Calculated properties

DFT-PBE run on ZrPbS (P4/nmm), at p = 1 GPa (remark: doubtful) finished: DOS(E_F) = 0.377 states/eV per atom
DFT-PBE run on Pd (Fm-3m) finished: DOS(E_F) = 2.613 states/eV per atom, average electron speed at the Fermi level = 2.471 10⁵ m/s, isotropic shear modulus μ (Hill approximation) = 43.16 GPa, Hill Young's modulus E_H = 119.3 GPa, single-crystal elastic constant C11 = 201.0 GPa, single-crystal elastic constant C12 = 152.2 GPa; vs experimental value: shear modulus = 44.1 GPa (polycrystal, 293 K), Young's modulus = 115 GPa, C11 = 227 GPa (single crystal), C12 = 176 GPa (cubic, single crystal)
PBE+D3(BJ) run on SnTaS2Se2 (P3m1) finished: DOS(E_F) = 0.486 states/eV per atom
DFT-PBEsol run on RuNiGa2 (P4/mmm), shear strain of +4.5% between the [100] and [001] directions finished: DOS(E_F) = 0.338 states/eV per atom, average electron speed at the Fermi level = 5.512 10⁵ m/s